{"formula": "V5Ru6Zn", "sg": "Cmmm", "case": "(010) surface, 18.9 Å film", "xc": "HSE06", "D(E) averaged from about 0.2 eV below to about 0.2 eV above EF [states/eV per atom]": 0.636}
{"formula": "ScGeTe3", "sg": "#11", "case": "atomically thin sheet, 1 layer", "xc": "rVV10", "formation enthalpy [eV atom⁻¹]": -0.5}
{"formula": "CaOBr", "sg": "#12", "case": "atomically thin sheet, 2 layers", "xc": "rVV10", "remark": "doubtful", "electron effective mass m* [m_e]": 0.89}
{"formula": "Sn3AsTe2", "sg": "#12", "case": "(001) slab, 6.6 Å film", "xc": "PBEsol", "E_surf [J/m²]": 0.3}